| Formula | Symmetry | Method | net spin moment [μ_B/atom] |
|---|---|---|---|
| Al2CdS3Se | R-3m | DFT (PBE) | 0.0 |
| H4Mg2Pd | I-42m | r2SCANh | 0.0 |